Computed values

[r2SCAN+SOC] hexagonal GaZnY (space group P63mc, No. 186), Al_Zn center, on 1 of 8 sublattice sites: N(E) within ~0.4 eV of EF = 0.295 states/eV per atom
[optPBE-vdW] tetragonal ZnAuZrSc (space group P4mm, No. 99), Ta_Zr center, on 1 of 8 sublattice sites: N(E) within ~0.4 eV of EF = 0.842 states/eV per atom
[HSE12] L12 SnPt3, Lu_Sn center, on 1 of 8 sublattice sites: N(E) within ~0.4 eV of EF = 0.259 states/eV per atom
[PBEsol] triclinic Ge5Si5C2 (space group P1, No. 1), V_C[0] center (next to 1 Ge and 3 Si), supercell size: 24 atoms: N(E) within ~0.4 eV of EF = 0.216 states/eV per atom
[PBEsol] monoclinic Hf2ScYP4 (space group P2/m, No. 10), As_P center (next to 3 Hf, 1 Sc and 2 Y), on 1 of 16 sublattice sites: N(E) within ~0.4 eV of EF = 0.331 states/eV per atom
[BLYP] tetragonal Al3Zn4CuLa2 (space group P-4m2, No. 115): N(E) within ~0.4 eV of EF = 0.500 states/eV per atom
[HISS] trigonal AlPt2Y3Mg3 (space group P31m, No. 157), La_Y center, on 1 of 9 sublattice sites: N(E) within ~0.4 eV of EF = 0.551 states/eV per atom
[r²SCAN] Zr4Ru (space group I4/m), neutral Zr vacancy, 25-atom cell: N(E) within ~0.4 eV of EF = 0.984 states/eV per atom
[rVV10] orthorhombic MoWTa2S8 (space group Imm2, No. 44), As_S center (site 4 of 4), on 1 of 16 sublattice sites: N(E) within ~0.4 eV of EF = 0.527 states/eV per atom
[LDA] cubic Al12W (space group Im-3, No. 204): N(E) within ~0.4 eV of EF = 0.330 states/eV per atom
[PBEsol] tetragonal USiS (space group P4/nmm, No. 129), Nb_U center, on 1 of 8 sublattice sites: N(E) within ~0.4 eV of EF = 1.461 states/eV per atom, electron spin polarization in an energy window around EF = 49.04 %, net spin magnetic moment per cell = 12.09 μB, maximum site-projected spin moment = 1.653 μB
[PBEsol] tetragonal InAgZr2 (space group I4/mmm, No. 139), Mg_In center, on 1 of 8 sublattice sites: N(E) within ~0.4 eV of EF = 0.935 states/eV per atom
[PBEsol] monoclinic Ga2AlLa3Ca6N3 (space group C2/m, No. 12): N(E) within ~0.4 eV of EF = 0.799 states/eV per atom, Ca2LaAlN–Ca2LaGaN mixing energy (P4/mmm endmembers as reference) = 0.345 meV atom⁻¹
[SOGGA] orthorhombic Sc4SeS3 (space group Cmmm, No. 65): N(E) within ~0.4 eV of EF = 0.495 states/eV per atom
[r2SCAN+rVV10] tetragonal CoIr2Mn (space group P4/mmm, No. 123) (remark: doubtful: the run may have ended in a false, metastable or unconverged electronic or spin state): N(E) within ~0.4 eV of EF = 0.981 states/eV per atom, electron spin polarization in an energy window around EF = 13.21 %, maximum site-projected spin moment = 3.314 μB
[r2SCAN+rVV10] Cu3Au-type Cu3Pd: N(E) within ~0.4 eV of EF = 0.363 states/eV per atom
[PBEsol] monoclinic TaSi7C8 (space group Cm, No. 8), Si_C[0] center (site 2 of 8), supercell size: 32 atoms: N(E) within ~0.4 eV of EF = 0.122 states/eV per atom
[HSE06] NiCuTe (space group F-43m): N(E) within ~0.4 eV of EF = 0.395 states/eV per atom
[HSE06] orthorhombic Sn2In6Ag3Au5 (space group Pmm2, No. 25), Sn_In[0] center (site 1 of 4), supercell size: 32 atoms: N(E) within ~0.4 eV of EF = 0.272 states/eV per atom
[PBEsol] cubic Mn (space group I-43m, No. 217), Cd_Mn center (site 3 of 4), on 1 of 29 sublattice sites (remark: doubtful): N(E) within ~0.4 eV of EF = 1.242 states/eV per atom, electron spin polarization in an energy window around EF = 4.36 %
[LDA] tetragonal Zn3Ta (space group P4/mmm, No. 123): N(E) within ~0.4 eV of EF = 0.265 states/eV per atom
[N12] monoclinic Zn5Au2Pd (space group C2/m, No. 12), Pt_Pd center, on 1 of 4 sublattice sites: N(E) within ~0.4 eV of EF = 0.233 states/eV per atom
[HSE12s] orthorhombic AuPd4W (space group Pmmm, No. 47), Ni_Pd center (next to 4 Au, 7 Pd and 1 W), on 1 of 24 sublattice sites: N(E) within ~0.4 eV of EF = 0.413 states/eV per atom
[PBEsol] tetragonal AgCu2Y3 (space group P4/mmm, No. 123): N(E) within ~0.4 eV of EF = 0.744 states/eV per atom, Voigt–Reuss–Hill shear modulus = 34.15 GPa, VRH Young's modulus = 89.28 GPa, C11 = 114.2 GPa, C12 = 57.63 GPa, C13 = 58.38 GPa